r²SCAN gives CuF3 (copper(III) fluoride) (space group R-3c) a density of 4.53 g/cm³, a formation energy ΔE_cp relative to the most competing phases of -160 meV per atom and an atomisation energy per atom of 3.30 eV per atom.

GGA-PBE gives LiNbOsSi (space group F-43m) a density of 9.44 g/cm³ and an atomisation energy per atom of 5.87 eV per atom.

Measurements on Zn2CaAs2 (P-3m1) find a density of 5.06 g/cm³ (CaAl2Si2 type, X-ray density, X-ray diffraction). r²SCAN+rVV10 gives Zn2CaAs2 (space group P-3m1) a density of 5.19 g/cm³, a formation energy ΔE_cp relative to the most competing phases of -96 meV per atom and an atomisation energy per atom of 3.14 eV per atom.

r²SCAN gives Sn2Pt2La (space group Pmmn) a density of 10.95 g/cm³, a formation energy ΔE_cp relative to the most competing phases of 84 meV per atom, an atomisation energy per atom of 5.27 eV per atom and a Fermi-level density of states of 0.57 per eV per atom.

r²SCAN predicts that SnPt5Si (space group P4/mmm) has a density of 16.72 g/cm³, a formation energy ΔE_cp relative to the most competing phases of -20 meV per atom, an atomisation energy per atom of 5.76 eV per atom and a Fermi-level density of states of 0.14 per eV per atom.

r²SCAN+U gives CrMgRb2F6 (space group P4/mmm) a density of 4.22 g/cm³ and a formation energy ΔE_cp relative to the most competing phases of 36 meV per atom.

r²SCAN predicts that PON (space group Cc) has a density of 2.87 g/cm³, a formation energy ΔE_cp relative to the most competing phases of 29 meV per atom and an atomisation energy per atom of 4.93 eV per atom.

When MgTb2S4 (MnY2S4 type) is measured, the density is 5.15 g/cm³ (X-ray). r²SCAN gives MgTb2S4 (space group Pbam) a density of 5.19 g/cm³ and a formation energy ΔE_cp relative to the most competing phases of 47 meV per atom.

GGA-PBE gives Al3Ir3Ge4 (space group Im-3m) a density of 9.34 g/cm³, a formation energy ΔE_cp relative to the most competing phases of 73 meV per atom, an atomisation energy per atom of 5.21 eV per atom and a Fermi-level density of states of 0.27 per eV per atom.

GGA-PBE predicts that GeTa2O7 (space group Cc) has a density of 7.04 g/cm³, a formation energy ΔE_cp relative to the most competing phases of 35 meV per atom and an atomisation energy per atom of 6.61 eV per atom.

r²SCAN predicts that Ni4Zr3Sb4 (space group I-42m) has a density of 7.47 g/cm³ and an atomisation energy per atom of 4.90 eV per atom.

r²SCAN gives Ni2Re4Ti3 (space group I4/mmm) a density of 13.24 g/cm³, an atomisation energy per atom of 6.34 eV per atom and a Fermi-level density of states of 0.50 per eV per atom.

r²SCAN+U predicts that CrNa2O3 (space group C2/m) has a density of 3.86 g/cm³.

As measured, Li2Te (fluorite, Fm-3m) has a density of 3.39 g/cm³ (X-ray). r²SCAN+D4 predicts that Li2Te (lithium telluride) (space group P63/mmc) has a density of 3.42 g/cm³ and a formation energy ΔE_cp relative to the most competing phases of 111 meV per atom.

r²SCAN+D3 predicts that AuCuI2 (space group I-42d) has a density of 7.20 g/cm³ and a formation energy ΔE_cp relative to the most competing phases of 94 meV per atom.

r²SCAN gives MnBiO4 (space group I41/amd) a density of 6.50 g/cm³, a formation energy ΔE_cp relative to the most competing phases of 109 meV per atom and an atomisation energy per atom of 4.30 eV per atom.

r²SCAN+U predicts that FeCdO2 (space group C2/m) has a density of 7.11 g/cm³, a formation energy ΔE_cp relative to the most competing phases of 62 meV per atom and a Fermi-level density of states of 0.01 per eV per atom.

r²SCAN predicts that IrBa2NaO6 (space group Fm-3m) has a density of 6.86 g/cm³, a formation energy ΔE_cp relative to the most competing phases of -73 meV per atom, an atomisation energy per atom of 4.91 eV per atom and a Fermi-level density of states of 0.58 per eV per atom.

When LaFeO3 (orthorhombic, Pnma) is measured, the density is 6.63 g/cm³. r²SCAN+U+rVV10 predicts that rhombohedral lanthanum orthoferrite has a density of 6.69 g/cm³ and a formation energy ΔE_cp relative to the most competing phases of 5 meV per atom.

GGA-PBE predicts that BiLiS2 (space group R-3m) has a density of 5.34 g/cm³, a formation energy ΔE_cp relative to the most competing phases of -16 meV per atom and an atomisation energy per atom of 3.31 eV per atom.

r²SCAN predicts that GdPdGa2 (space group Cmcm) has a density of 8.99 g/cm³, a formation energy ΔE_cp relative to the most competing phases of -24 meV per atom, an atomisation energy per atom of 4.27 eV per atom and a Fermi-level density of states of 0.42 per eV per atom.

r²SCAN predicts that Ni15Re2Gd2 (space group R-3m) has a density of 10.79 g/cm³, a formation energy ΔE_cp relative to the most competing phases of 49 meV per atom, an atomisation energy per atom of 5.03 eV per atom and a Fermi-level density of states of 1.00 per eV per atom.

r²SCAN+U predicts that Sr2CoFeO6 (space group I4/mmm) has a density of 5.62 g/cm³, a formation energy ΔE_cp relative to the most competing phases of 32 meV per atom and a Fermi-level density of states of 0.11 per eV per atom.

r²SCAN gives double perovskite calcium orthotellurate a density of 4.40 g/cm³, a formation energy ΔE_cp relative to the most competing phases of -72 meV per atom and an atomisation energy per atom of 5.17 eV per atom.

r²SCAN predicts that BiLiO2 (space group Iba2) has a density of 7.01 g/cm³ and an atomisation energy per atom of 3.99 eV per atom.

In the lab, Cs2S2 (Immm) shows a density of 3.83 g/cm³. r²SCAN+rVV10 gives Cs2S2 (space group Pa-3) a density of 3.18 g/cm³, a formation energy ΔE_cp relative to the most competing phases of 83 meV per atom and an atomisation energy per atom of 3.00 eV per atom.

r²SCAN predicts that PtCoMnSi (space group F-43m) has a density of 10.75 g/cm³, an atomisation energy per atom of 5.09 eV per atom and a Fermi-level density of states of 0.152 per eV per atom.

r²SCAN+rVV10 gives Cs4KBr5 (space group Amm2) a density of 4.23 g/cm³ and an atomisation energy per atom of 3.17 eV per atom.

GGA-PBE predicts that Zn4NaSb3 (space group R-3m) has a density of 5.30 g/cm³, a formation energy ΔE_cp relative to the most competing phases of 24 meV per atom, an atomisation energy per atom of 1.81 eV per atom and a Fermi-level density of states of 0.16 per eV per atom.

r²SCAN gives BeCuCs2F6 (space group R-3m) a density of 3.42 g/cm³, a formation energy ΔE_cp relative to the most competing phases of 126 meV per atom and an atomisation energy per atom of 4.18 eV per atom.

r²SCAN predicts that PbCu2O2 (space group C2/c) has a density of 8.09 g/cm³, a formation energy ΔE_cp relative to the most competing phases of 11 meV per atom and an atomisation energy per atom of 4.05 eV per atom.

r²SCAN+rVV10 predicts that MnLi2O2 (space group Immm) has a density of 3.46 g/cm³, a formation energy ΔE_cp relative to the most competing phases of 17 meV per atom and an atomisation energy per atom of 4.46 eV per atom.